DFT results

formula; space group; functional; remark; excess enthalpy over a mechanical mixture of C2/m Hf2TiSe6 and C2/m Sn2TiSe6 [meV/atom]
HfSnTiSe6; Cm, monoclinic; r²SCAN+rVV10; doubtful: it includes the strain energy of another functional's geometry; 10.06